Relaxed structures from a DFT study of an adlayer of CHC on Al-terminated Ni2Al3(10-11)

They can include metastable forms and reference structures, such as a clean host or a free molecule. Learned potentials proposed many of the starting structures, and made any amorphous part.

A slab (Al60C2HNi30), relaxed in rev-vdW-DF2 with the first 50 atoms held:
93
Lattice="11.7163 0 0 -5.5533 10.3166 0 0 0 27.5" pbc="T T F"
Al 5.361 1.13 6
Al 1.908 3.193 6
Al -1.546 5.256 6
Al 6.716 7.32 6
Al 3.262 9.383 6
Al 2.685 0.572 6.108
Al 8.154 1.882 6.054
Al -0.769 2.635 6.108
Al 4.7 3.946 6.054
Al 7.493 4.698 6.108
Al 1.246 6.009 6.054
Al 4.039 6.762 6.108
Al -2.208 8.072 6.054
Al 0.585 8.825 6.108
Al 6.055 10.136 6.054
Ni 9.837 0.777 7.418
Ni 6.383 2.841 7.418
Ni 2.929 4.904 7.418
Ni -0.524 6.967 7.418
Ni -3.978 9.031 7.418
Ni 7.162 0.221 7.528
Ni 3.708 2.284 7.528
Ni 0.254 4.348 7.528
Ni -3.2 6.411 7.528
Ni 5.063 8.474 7.528
Al 2.598 0.427 8.839
Al -0.856 2.49 8.839
Al 7.407 4.553 8.839
Al 3.953 6.617 8.839
Al 0.499 8.68 8.839
Al 5.391 1.179 8.892
Al 8.184 1.932 8.946
Al 1.937 3.243 8.892
Al 4.73 3.995 8.946
Al -1.517 5.306 8.892
Al 1.276 6.059 8.946
Al 6.746 7.369 8.892
Al -2.178 8.122 8.946
Al 3.292 9.433 8.892
Al 6.085 10.185 8.946
Ni 7.074 0.074 10.257
Ni 3.62 2.138 10.257
Ni 0.166 4.201 10.257
Ni -3.287 6.264 10.257
Ni 4.975 8.328 10.257
Ni 0.945 1.582 10.366
Ni 9.207 3.645 10.366
Ni 5.753 5.708 10.366
Ni 2.299 7.771 10.366
Ni -1.155 9.835 10.366
Al 8.107 1.8 11.638
Al 1.206 5.932 11.645
Al -2.256 7.992 11.636
Al 6.004 10.038 11.629
Al -0.848 2.505 11.701
Al 1.949 3.306 11.74
Al 4.639 3.841 11.708
Al 7.426 4.564 11.691
Al 3.958 6.638 11.717
Al 0.512 8.702 11.718
Al 2.631 0.489 11.764
Al 5.433 1.233 11.752
Al -1.492 5.347 11.774
Al 6.771 7.402 11.759
Al 3.314 9.467 11.773
Ni 0.818 1.362 13.151
Ni 6.428 2.959 13.235
Ni 9.128 3.45 13.194
Ni 5.679 5.556 13.17
Ni 2.171 7.602 13.216
Ni -3.947 9.071 13.249
Ni -1.29 9.654 13.206
Ni 9.861 0.871 13.262
Ni 3.034 4.97 13.291
Ni -0.438 7.033 13.277
Al 5.204 1.216 14.427
Al 7.939 1.63 14.41
Al 2.063 3.054 14.373
Al 7.598 4.788 14.432
Al 1.134 5.665 14.417
Al -2.37 7.732 14.396
Al 5.859 9.862 14.4
Al -0.648 2.684 14.45
Al -1.488 5.199 14.481
Al 4.059 6.847 14.478
Al 6.688 7.303 14.481
Al 0.586 8.95 14.481
Al 3.213 9.391 14.48
Al 2.558 0.393 14.629
Al 4.749 4.008 14.722
C 3.363 1.921 15.5
C 4.464 2.572 16.06
H 5.029 2.205 16.934

A slab (Al60C2HNi30), relaxed in rev-vdW-DF2 with the first 50 atoms held:
93
Lattice="11.7163 0 0 -5.5533 10.3166 0 0 0 27.5" pbc="T T F"
Al 5.361 1.13 6
Al 1.908 3.193 6
Al -1.546 5.256 6
Al 6.716 7.32 6
Al 3.262 9.383 6
Al 2.685 0.572 6.108
Al 8.154 1.882 6.054
Al -0.769 2.635 6.108
Al 4.7 3.946 6.054
Al 7.493 4.698 6.108
Al 1.246 6.009 6.054
Al 4.039 6.762 6.108
Al -2.208 8.072 6.054
Al 0.585 8.825 6.108
Al 6.055 10.136 6.054
Ni 9.837 0.777 7.418
Ni 6.383 2.841 7.418
Ni 2.929 4.904 7.418
Ni -0.524 6.967 7.418
Ni -3.978 9.031 7.418
Ni 7.162 0.221 7.528
Ni 3.708 2.284 7.528
Ni 0.254 4.348 7.528
Ni -3.2 6.411 7.528
Ni 5.063 8.474 7.528
Al 2.598 0.427 8.839
Al -0.856 2.49 8.839
Al 7.407 4.553 8.839
Al 3.953 6.617 8.839
Al 0.499 8.68 8.839
Al 5.391 1.179 8.892
Al 8.184 1.932 8.946
Al 1.937 3.243 8.892
Al 4.73 3.995 8.946
Al -1.517 5.306 8.892
Al 1.276 6.059 8.946
Al 6.746 7.369 8.892
Al -2.178 8.122 8.946
Al 3.292 9.433 8.892
Al 6.085 10.185 8.946
Ni 7.074 0.074 10.257
Ni 3.62 2.138 10.257
Ni 0.166 4.201 10.257
Ni -3.287 6.264 10.257
Ni 4.975 8.328 10.257
Ni 0.945 1.582 10.366
Ni 9.207 3.645 10.366
Ni 5.753 5.708 10.366
Ni 2.299 7.771 10.366
Ni -1.155 9.835 10.366
Al 8.097 1.787 11.63
Al 4.65 3.854 11.635
Al 1.195 5.923 11.64
Al 6.004 10.052 11.626
Al 2.6 0.436 11.711
Al -0.839 2.511 11.691
Al 7.426 4.574 11.709
Al 3.964 6.626 11.699
Al -2.289 7.984 11.652
Al 0.51 8.702 11.714
Al 5.41 1.211 11.758
Al 1.962 3.28 11.768
Al -1.493 5.35 11.752
Al 3.318 9.462 11.817
Al 6.734 7.39 11.866
Ni 9.105 3.469 13.137
Ni 9.864 0.901 13.199
Ni 0.832 1.401 13.202
Ni 6.425 2.883 13.245
Ni 5.663 5.491 13.176
Ni 2.193 7.585 13.194
Ni -1.256 9.659 13.154
Ni 2.971 4.981 13.284
Ni -0.498 7.039 13.255
Ni -3.931 9.092 13.289
Al 5.85 9.862 14.341
Al 8.052 1.676 14.444
Al -0.758 2.708 14.45
Al 4.541 3.645 14.412
Al -1.644 5.273 14.448
Al 1.058 5.736 14.422
Al 4.112 6.823 14.396
Al 2.729 0.616 14.465
Al 5.396 1.062 14.464
Al 1.887 3.164 14.48
Al 7.498 4.623 14.492
Al -2.303 7.914 14.475
Al 0.577 8.823 14.492
Al 3.155 9.422 14.608
Al 6.881 7.167 14.69
C 4.712 8.607 15.471
C 5.404 7.504 16.002
H 5.061 6.939 16.888

A slab (Al60C2HNi30), relaxed in rev-vdW-DF2 with the first 50 atoms held:
93
Lattice="11.7163 0 0 -5.5533 10.3166 0 0 0 27.5" pbc="T T F"
Al 5.361 1.13 6
Al 1.908 3.193 6
Al -1.546 5.256 6
Al 6.716 7.32 6
Al 3.262 9.383 6
Al 2.685 0.572 6.108
Al 8.154 1.882 6.054
Al -0.769 2.635 6.108
Al 4.7 3.946 6.054
Al 7.493 4.698 6.108
Al 1.246 6.009 6.054
Al 4.039 6.762 6.108
Al -2.208 8.072 6.054
Al 0.585 8.825 6.108
Al 6.055 10.136 6.054
Ni 9.837 0.777 7.418
Ni 6.383 2.841 7.418
Ni 2.929 4.904 7.418
Ni -0.524 6.967 7.418
Ni -3.978 9.031 7.418
Ni 7.162 0.221 7.528
Ni 3.708 2.284 7.528
Ni 0.254 4.348 7.528
Ni -3.2 6.411 7.528
Ni 5.063 8.474 7.528
Al 2.598 0.427 8.839
Al -0.856 2.49 8.839
Al 7.407 4.553 8.839
Al 3.953 6.617 8.839
Al 0.499 8.68 8.839
Al 5.391 1.179 8.892
Al 8.184 1.932 8.946
Al 1.937 3.243 8.892
Al 4.73 3.995 8.946
Al -1.517 5.306 8.892
Al 1.276 6.059 8.946
Al 6.746 7.369 8.892
Al -2.178 8.122 8.946
Al 3.292 9.433 8.892
Al 6.085 10.185 8.946
Ni 7.074 0.074 10.257
Ni 3.62 2.138 10.257
Ni 0.166 4.201 10.257
Ni -3.287 6.264 10.257
Ni 4.975 8.328 10.257
Ni 0.945 1.582 10.366
Ni 9.207 3.645 10.366
Ni 5.753 5.708 10.366
Ni 2.299 7.771 10.366
Ni -1.155 9.835 10.366
Al 8.104 1.805 11.632
Al -2.241 7.992 11.63
Al 2.628 0.469 11.736
Al -0.846 2.518 11.722
Al 4.621 3.857 11.689
Al 7.412 4.557 11.688
Al 1.228 5.905 11.666
Al 6.794 7.414 11.73
Al 0.516 8.687 11.705
Al 5.997 10.05 11.653
Al 5.425 1.222 11.77
Al 1.947 3.289 11.778
Al -1.495 5.345 11.784
Al 3.967 6.656 11.753
Al 3.302 9.479 11.773
Ni 5.686 5.58 13.1
Ni 0.831 1.394 13.213
Ni 9.075 3.441 13.192
Ni 3.014 4.959 13.174
Ni 2.202 7.611 13.219
Ni -3.922 9.104 13.231
Ni -1.26 9.646 13.193
Ni 9.871 0.865 13.277
Ni 6.388 2.973 13.309
Ni -0.442 7.047 13.289
Al 7.893 1.531 14.389
Al 7.585 4.856 14.402
Al 6.659 7.347 14.399
Al -2.389 7.728 14.386
Al 0.669 9.017 14.418
Al 5.148 1.273 14.461
Al -0.757 2.684 14.495
Al 1.97 2.998 14.545
Al -1.475 5.185 14.496
Al 1.144 5.777 14.487
Al 3.329 9.304 14.464
Al 5.924 9.905 14.461
Al 2.669 0.467 14.559
Al 4.742 4.024 14.749
Al 4.064 6.694 14.687
C 2.67 4.66 15.231
C 3.766 5.221 16.043
H 3.703 5.225 17.139

A slab (Al60C2HNi30), relaxed in rev-vdW-DF2 with the first 50 atoms held:
93
Lattice="11.7163 0 0 -5.5533 10.3166 0 0 0 27.5" pbc="T T F"
Al 5.361 1.13 6
Al 1.908 3.193 6
Al -1.546 5.256 6
Al 6.716 7.32 6
Al 3.262 9.383 6
Al 2.685 0.572 6.108
Al 8.154 1.882 6.054
Al -0.769 2.635 6.108
Al 4.7 3.946 6.054
Al 7.493 4.698 6.108
Al 1.246 6.009 6.054
Al 4.039 6.762 6.108
Al -2.208 8.072 6.054
Al 0.585 8.825 6.108
Al 6.055 10.136 6.054
Ni 9.837 0.777 7.418
Ni 6.383 2.841 7.418
Ni 2.929 4.904 7.418
Ni -0.524 6.967 7.418
Ni -3.978 9.031 7.418
Ni 7.162 0.221 7.528
Ni 3.708 2.284 7.528
Ni 0.254 4.348 7.528
Ni -3.2 6.411 7.528
Ni 5.063 8.474 7.528
Al 2.598 0.427 8.839
Al -0.856 2.49 8.839
Al 7.407 4.553 8.839
Al 3.953 6.617 8.839
Al 0.499 8.68 8.839
Al 5.391 1.179 8.892
Al 8.184 1.932 8.946
Al 1.937 3.243 8.892
Al 4.73 3.995 8.946
Al -1.517 5.306 8.892
Al 1.276 6.059 8.946
Al 6.746 7.369 8.892
Al -2.178 8.122 8.946
Al 3.292 9.433 8.892
Al 6.085 10.185 8.946
Ni 7.074 0.074 10.257
Ni 3.62 2.138 10.257
Ni 0.166 4.201 10.257
Ni -3.287 6.264 10.257
Ni 4.975 8.328 10.257
Ni 0.945 1.582 10.366
Ni 9.207 3.645 10.366
Ni 5.753 5.708 10.366
Ni 2.299 7.771 10.366
Ni -1.155 9.835 10.366
Al 4.668 3.865 11.621
Al 1.209 5.928 11.643
Al 5.988 10.071 11.638
Al 2.592 0.443 11.691
Al 5.395 1.228 11.726
Al 8.088 1.773 11.705
Al -0.84 2.511 11.728
Al 3.967 6.624 11.696
Al -2.266 7.979 11.666
Al 0.529 8.718 11.723
Al 1.979 3.28 11.773
Al 7.432 4.61 11.763
Al -1.472 5.34 11.773
Al 6.753 7.431 11.765
Al 3.325 9.463 11.771
Ni 9.086 3.49 13.117
Ni -1.256 9.678 13.146
Ni 0.817 1.39 13.231
Ni 6.408 2.88 13.159
Ni 3.01 5.007 13.247
Ni 2.2 7.591 13.211
Ni 9.856 0.853 13.274
Ni 5.656 5.493 13.25
Ni -0.466 7.07 13.264
Ni -3.937 9.136 13.254
Al 2.768 0.713 14.42
Al 5.44 1.066 14.403
Al 4.492 3.558 14.351
Al 1.108 5.746 14.422
Al 4.165 6.931 14.426
Al 6.912 7.171 14.448
Al 5.82 9.742 14.373
Al -0.759 2.667 14.498
Al 1.843 3.226 14.481
Al -1.627 5.479 14.522
Al -2.298 8.02 14.517
Al 0.585 8.845 14.519
Al 3.152 9.453 14.466
Al 8.028 1.783 14.704
Al 7.362 4.49 14.711
C 9.456 3.814 15.212
C 8.331 3.278 16.006
H 8.363 3.344 17.1

A slab (Al60C2HNi30), relaxed in rev-vdW-DF2 with the first 50 atoms held:
93
Lattice="11.7163 0 0 -5.5533 10.3166 0 0 0 27.5" pbc="T T F"
Al 5.361 1.13 6
Al 1.908 3.193 6
Al -1.546 5.256 6
Al 6.716 7.32 6
Al 3.262 9.383 6
Al 2.685 0.572 6.108
Al 8.154 1.882 6.054
Al -0.769 2.635 6.108
Al 4.7 3.946 6.054
Al 7.493 4.698 6.108
Al 1.246 6.009 6.054
Al 4.039 6.762 6.108
Al -2.208 8.072 6.054
Al 0.585 8.825 6.108
Al 6.055 10.136 6.054
Ni 9.837 0.777 7.418
Ni 6.383 2.841 7.418
Ni 2.929 4.904 7.418
Ni -0.524 6.967 7.418
Ni -3.978 9.031 7.418
Ni 7.162 0.221 7.528
Ni 3.708 2.284 7.528
Ni 0.254 4.348 7.528
Ni -3.2 6.411 7.528
Ni 5.063 8.474 7.528
Al 2.598 0.427 8.839
Al -0.856 2.49 8.839
Al 7.407 4.553 8.839
Al 3.953 6.617 8.839
Al 0.499 8.68 8.839
Al 5.391 1.179 8.892
Al 8.184 1.932 8.946
Al 1.937 3.243 8.892
Al 4.73 3.995 8.946
Al -1.517 5.306 8.892
Al 1.276 6.059 8.946
Al 6.746 7.369 8.892
Al -2.178 8.122 8.946
Al 3.292 9.433 8.892
Al 6.085 10.185 8.946
Ni 7.074 0.074 10.257
Ni 3.62 2.138 10.257
Ni 0.166 4.201 10.257
Ni -3.287 6.264 10.257
Ni 4.975 8.328 10.257
Ni 0.945 1.582 10.366
Ni 9.207 3.645 10.366
Ni 5.753 5.708 10.366
Ni 2.299 7.771 10.366
Ni -1.155 9.835 10.366
Al 4.663 3.866 11.615
Al 6.002 10.075 11.64
Al 2.605 0.439 11.701
Al 5.393 1.22 11.735
Al 8.092 1.775 11.674
Al 7.427 4.604 11.74
Al 1.199 5.923 11.651
Al 3.969 6.638 11.689
Al -2.248 7.977 11.658
Al 0.523 8.721 11.741
Al -0.814 2.548 11.771
Al 1.987 3.287 11.758
Al -1.487 5.333 11.786
Al 6.764 7.434 11.766
Al 3.332 9.471 11.76
Ni 6.4 2.892 13.144
Ni 9.102 3.484 13.12
Ni 0.854 1.401 13.238
Ni 3.036 5.018 13.226
Ni 5.639 5.537 13.217
Ni 2.197 7.604 13.191
Ni -1.26 9.632 13.214
Ni 9.865 0.857 13.252
Ni -0.469 7.013 13.291
Ni -3.916 9.136 13.265
Al 2.792 0.702 14.447
Al 5.491 1.051 14.414
Al 4.529 3.578 14.355
Al 1.168 5.763 14.448
Al 4.128 6.948 14.428
Al 5.824 9.787 14.375
Al 1.911 3.23 14.456
Al -1.548 5.226 14.519
Al 6.779 7.279 14.47
Al -2.361 7.809 14.459
Al 0.565 8.782 14.549
Al 3.113 9.487 14.451
Al 8.06 1.835 14.572
Al -0.716 2.525 14.62
Al 7.34 4.64 14.596
C 8.838 3.615 15.29
C -1.554 3.741 15.912
H -1.426 3.93 16.985

A slab (Al60C4H2Ni30), relaxed in rev-vdW-DF2 with the first 50 atoms held:
96
Lattice="11.7163 0 0 -5.5533 10.3166 0 0 0 27.5" pbc="T T F"
Al 5.361 1.13 6
Al 1.908 3.193 6
Al -1.546 5.256 6
Al 6.716 7.32 6
Al 3.262 9.383 6
Al 2.685 0.572 6.108
Al 8.154 1.882 6.054
Al -0.769 2.635 6.108
Al 4.7 3.946 6.054
Al 7.493 4.698 6.108
Al 1.246 6.009 6.054
Al 4.039 6.762 6.108
Al -2.208 8.072 6.054
Al 0.585 8.825 6.108
Al 6.055 10.136 6.054
Ni 9.837 0.777 7.418
Ni 6.383 2.841 7.418
Ni 2.929 4.904 7.418
Ni -0.524 6.967 7.418
Ni -3.978 9.031 7.418
Ni 7.162 0.221 7.528
Ni 3.708 2.284 7.528
Ni 0.254 4.348 7.528
Ni -3.2 6.411 7.528
Ni 5.063 8.474 7.528
Al 2.598 0.427 8.839
Al -0.856 2.49 8.839
Al 7.407 4.553 8.839
Al 3.953 6.617 8.839
Al 0.499 8.68 8.839
Al 5.391 1.179 8.892
Al 8.184 1.932 8.946
Al 1.937 3.243 8.892
Al 4.73 3.995 8.946
Al -1.517 5.306 8.892
Al 1.276 6.059 8.946
Al 6.746 7.369 8.892
Al -2.178 8.122 8.946
Al 3.292 9.433 8.892
Al 6.085 10.185 8.946
Ni 7.074 0.074 10.257
Ni 3.62 2.138 10.257
Ni 0.166 4.201 10.257
Ni -3.287 6.264 10.257
Ni 4.975 8.328 10.257
Ni 0.945 1.582 10.366
Ni 9.207 3.645 10.366
Ni 5.753 5.708 10.366
Ni 2.299 7.771 10.366
Ni -1.155 9.835 10.366
Al 8.104 1.815 11.637
Al 1.199 5.929 11.632
Al 6.019 10.059 11.637
Al 5.439 1.215 11.736
Al -0.841 2.515 11.717
Al 4.631 3.834 11.701
Al 3.953 6.633 11.678
Al 6.754 7.428 11.736
Al -2.273 7.958 11.701
Al 0.513 8.687 11.678
Al 2.626 0.481 11.766
Al 1.961 3.3 11.753
Al 7.441 4.604 11.766
Al -1.478 5.354 11.753
Al 3.319 9.478 11.772
Ni 5.642 5.541 13.135
Ni -1.249 9.658 13.135
Ni 0.825 1.395 13.209
Ni 9.1 3.45 13.209
Ni 2.981 5.014 13.22
Ni -0.452 7.064 13.22
Ni 2.202 7.609 13.169
Ni 9.893 0.871 13.272
Ni 6.375 2.923 13.275
Ni -3.902 9.062 13.275
Al 5.136 1.214 14.381
Al 7.909 1.553 14.388
Al 1.991 3.148 14.435
Al -1.625 5.308 14.435
Al 1.101 5.765 14.407
Al 4.146 6.891 14.409
Al 6.897 7.162 14.381
Al 0.648 8.98 14.409
Al 5.881 9.763 14.388
Al -0.712 2.731 14.495
Al 3.256 9.374 14.483
Al 2.53 0.424 14.636
Al 7.437 4.492 14.636
Al 4.671 4.035 14.688
Al -2.115 8.089 14.688
C 3.52 1.837 15.508
C 8.212 6.033 15.508
C 3.573 3.115 16.056
C -2.405 6.686 16.056
H 2.978 3.449 16.923
H -1.829 6.32 16.923

A slab (Al60C4H2Ni30), relaxed in rev-vdW-DF2 with the first 50 atoms held:
96
Lattice="11.7163 0 0 -5.5533 10.3166 0 0 0 27.5" pbc="T T F"
Al 5.361 1.13 6
Al 1.908 3.193 6
Al -1.546 5.256 6
Al 6.716 7.32 6
Al 3.262 9.383 6
Al 2.685 0.572 6.108
Al 8.154 1.882 6.054
Al -0.769 2.635 6.108
Al 4.7 3.946 6.054
Al 7.493 4.698 6.108
Al 1.246 6.009 6.054
Al 4.039 6.762 6.108
Al -2.208 8.072 6.054
Al 0.585 8.825 6.108
Al 6.055 10.136 6.054
Ni 9.837 0.777 7.418
Ni 6.383 2.841 7.418
Ni 2.929 4.904 7.418
Ni -0.524 6.967 7.418
Ni -3.978 9.031 7.418
Ni 7.162 0.221 7.528
Ni 3.708 2.284 7.528
Ni 0.254 4.348 7.528
Ni -3.2 6.411 7.528
Ni 5.063 8.474 7.528
Al 2.598 0.427 8.839
Al -0.856 2.49 8.839
Al 7.407 4.553 8.839
Al 3.953 6.617 8.839
Al 0.499 8.68 8.839
Al 5.391 1.179 8.892
Al 8.184 1.932 8.946
Al 1.937 3.243 8.892
Al 4.73 3.995 8.946
Al -1.517 5.306 8.892
Al 1.276 6.059 8.946
Al 6.746 7.369 8.892
Al -2.178 8.122 8.946
Al 3.292 9.433 8.892
Al 6.085 10.185 8.946
Ni 7.074 0.074 10.257
Ni 3.62 2.138 10.257
Ni 0.166 4.201 10.257
Ni -3.287 6.264 10.257
Ni 4.975 8.328 10.257
Ni 0.945 1.582 10.366
Ni 9.207 3.645 10.366
Ni 5.753 5.708 10.366
Ni 2.299 7.771 10.366
Ni -1.155 9.835 10.366
Al 8.102 1.787 11.629
Al -2.248 7.996 11.64
Al 6.004 10.044 11.618
Al -0.829 2.543 11.748
Al 4.638 3.85 11.697
Al 7.424 4.561 11.682
Al -1.5 5.371 11.744
Al 1.207 5.906 11.704
Al 3.961 6.621 11.682
Al 0.505 8.702 11.72
Al 2.626 0.48 11.754
Al 5.429 1.233 11.751
Al 1.96 3.306 11.759
Al 6.772 7.407 11.76
Al 3.317 9.459 11.762
Ni 0.796 1.369 13.145
Ni 9.105 3.423 13.145
Ni 9.84 0.829 13.243
Ni 6.407 2.964 13.235
Ni 3.032 5.013 13.245
Ni 5.713 5.555 13.151
Ni 2.207 7.635 13.179
Ni -1.3 9.669 13.216
Ni -0.393 7.02 13.298
Ni -3.909 9.06 13.251
Al 5.174 1.239 14.423
Al 7.929 1.655 14.409
Al 1.957 3.151 14.406
Al 7.651 4.755 14.427
Al -1.355 5.097 14.381
Al 4.14 6.89 14.417
Al -2.307 7.702 14.411
Al 5.858 9.792 14.369
Al 6.775 7.262 14.486
Al 0.565 8.942 14.498
Al 3.186 9.403 14.49
Al 2.514 0.445 14.622
Al -0.811 2.431 14.595
Al 4.698 4.044 14.689
Al 1.344 6 14.694
C 3.328 1.954 15.496
C -0.046 3.954 15.508
C 1.058 4.591 16.046
C 4.415 2.623 16.051
H 4.992 2.271 16.923
H 1.663 4.191 16.878

A slab (Al60C4H2Ni30), relaxed in rev-vdW-DF2 with the first 50 atoms held:
96
Lattice="11.7163 0 0 -5.5533 10.3166 0 0 0 27.5" pbc="T T F"
Al 5.361 1.13 6
Al 1.908 3.193 6
Al -1.546 5.256 6
Al 6.716 7.32 6
Al 3.262 9.383 6
Al 2.685 0.572 6.108
Al 8.154 1.882 6.054
Al -0.769 2.635 6.108
Al 4.7 3.946 6.054
Al 7.493 4.698 6.108
Al 1.246 6.009 6.054
Al 4.039 6.762 6.108
Al -2.208 8.072 6.054
Al 0.585 8.825 6.108
Al 6.055 10.136 6.054
Ni 9.837 0.777 7.418
Ni 6.383 2.841 7.418
Ni 2.929 4.904 7.418
Ni -0.524 6.967 7.418
Ni -3.978 9.031 7.418
Ni 7.162 0.221 7.528
Ni 3.708 2.284 7.528
Ni 0.254 4.348 7.528
Ni -3.2 6.411 7.528
Ni 5.063 8.474 7.528
Al 2.598 0.427 8.839
Al -0.856 2.49 8.839
Al 7.407 4.553 8.839
Al 3.953 6.617 8.839
Al 0.499 8.68 8.839
Al 5.391 1.179 8.892
Al 8.184 1.932 8.946
Al 1.937 3.243 8.892
Al 4.73 3.995 8.946
Al -1.517 5.306 8.892
Al 1.276 6.059 8.946
Al 6.746 7.369 8.892
Al -2.178 8.122 8.946
Al 3.292 9.433 8.892
Al 6.085 10.185 8.946
Ni 7.074 0.074 10.257
Ni 3.62 2.138 10.257
Ni 0.166 4.201 10.257
Ni -3.287 6.264 10.257
Ni 4.975 8.328 10.257
Ni 0.945 1.582 10.366
Ni 9.207 3.645 10.366
Ni 5.753 5.708 10.366
Ni 2.299 7.771 10.366
Ni -1.155 9.835 10.366
Al 8.106 1.804 11.63
Al 1.213 5.93 11.639
Al 6.014 10.044 11.63
Al 5.43 1.228 11.744
Al -0.846 2.505 11.7
Al 1.946 3.298 11.746
Al 4.631 3.833 11.702
Al 7.446 4.601 11.74
Al 3.957 6.631 11.703
Al 6.761 7.423 11.738
Al -2.26 7.971 11.707
Al 0.517 8.698 11.693
Al 2.619 0.485 11.763
Al -1.472 5.362 11.753
Al 3.316 9.47 11.774
Ni 5.664 5.524 13.137
Ni 0.794 1.375 13.16
Ni 6.413 2.918 13.213
Ni 9.115 3.454 13.186
Ni -0.437 7.071 13.233
Ni 2.202 7.601 13.194
Ni -1.249 9.703 13.185
Ni 9.898 0.857 13.261
Ni 2.999 4.99 13.278
Ni -3.892 9.056 13.276
Al 5.188 1.238 14.434
Al 7.945 1.567 14.38
Al 2.01 3.098 14.386
Al -1.612 5.303 14.436
Al 1.099 5.721 14.417
Al 4.147 6.853 14.446
Al 6.896 7.162 14.386
Al 0.66 8.982 14.439
Al 5.901 9.778 14.389
Al -0.691 2.729 14.461
Al 3.276 9.363 14.485
Al 2.52 0.446 14.62
Al 7.463 4.506 14.586
Al 4.684 4.022 14.701
Al -2.122 8.074 14.684
C 3.341 1.96 15.5
C 8.229 6.025 15.5
C 4.438 2.607 16.067
C -2.397 6.682 16.063
H 4.994 2.243 16.947
H -1.833 6.32 16.939

A slab (Al60C4H2Ni30), relaxed in rev-vdW-DF2 with the first 50 atoms held:
96
Lattice="11.7163 0 0 -5.5533 10.3166 0 0 0 27.5" pbc="T T F"
Al 5.361 1.13 6
Al 1.908 3.193 6
Al -1.546 5.256 6
Al 6.716 7.32 6
Al 3.262 9.383 6
Al 2.685 0.572 6.108
Al 8.154 1.882 6.054
Al -0.769 2.635 6.108
Al 4.7 3.946 6.054
Al 7.493 4.698 6.108
Al 1.246 6.009 6.054
Al 4.039 6.762 6.108
Al -2.208 8.072 6.054
Al 0.585 8.825 6.108
Al 6.055 10.136 6.054
Ni 9.837 0.777 7.418
Ni 6.383 2.841 7.418
Ni 2.929 4.904 7.418
Ni -0.524 6.967 7.418
Ni -3.978 9.031 7.418
Ni 7.162 0.221 7.528
Ni 3.708 2.284 7.528
Ni 0.254 4.348 7.528
Ni -3.2 6.411 7.528
Ni 5.063 8.474 7.528
Al 2.598 0.427 8.839
Al -0.856 2.49 8.839
Al 7.407 4.553 8.839
Al 3.953 6.617 8.839
Al 0.499 8.68 8.839
Al 5.391 1.179 8.892
Al 8.184 1.932 8.946
Al 1.937 3.243 8.892
Al 4.73 3.995 8.946
Al -1.517 5.306 8.892
Al 1.276 6.059 8.946
Al 6.746 7.369 8.892
Al -2.178 8.122 8.946
Al 3.292 9.433 8.892
Al 6.085 10.185 8.946
Ni 7.074 0.074 10.257
Ni 3.62 2.138 10.257
Ni 0.166 4.201 10.257
Ni -3.287 6.264 10.257
Ni 4.975 8.328 10.257
Ni 0.945 1.582 10.366
Ni 9.207 3.645 10.366
Ni 5.753 5.708 10.366
Ni 2.299 7.771 10.366
Ni -1.155 9.835 10.366
Al 4.65 3.879 11.625
Al 1.194 5.936 11.626
Al 5.999 10.058 11.644
Al 2.606 0.436 11.69
Al 5.399 1.249 11.722
Al 8.085 1.777 11.684
Al -0.847 2.49 11.689
Al -1.471 5.341 11.735
Al 3.967 6.641 11.709
Al -2.269 7.976 11.717
Al 1.959 3.28 11.776
Al 7.442 4.624 11.75
Al 6.776 7.435 11.752
Al 0.543 8.737 11.782
Al 3.319 9.467 11.767
Ni 9.099 3.461 13.137
Ni 0.845 1.407 13.184
Ni 6.433 2.93 13.187
Ni 5.637 5.528 13.192
Ni 2.19 7.562 13.176
Ni -3.927 9.149 13.242
Ni -1.212 9.67 13.224
Ni 9.89 0.865 13.251
Ni 2.976 4.992 13.265
Ni -0.536 7.042 13.276
Al 2.8 0.713 14.419
Al 5.588 1.031 14.366
Al -0.724 2.78 14.424
Al 4.523 3.58 14.378
Al -1.777 5.334 14.38
Al 0.996 5.665 14.371
Al 6.795 7.27 14.435
Al 5.883 9.879 14.434
Al 1.891 3.18 14.491
Al 4.091 6.839 14.471
Al 3.173 9.415 14.452
Al 8.185 1.856 14.628
Al 7.336 4.538 14.62
Al -2.247 8.143 14.702
Al 0.542 8.565 14.687
C 7.214 0.429 15.503
C 8.316 5.951 15.503
C -3.35 7.223 16.065
C 1.609 9.479 16.084
H -3.94 7.547 16.939
H 2.137 9.191 17.007
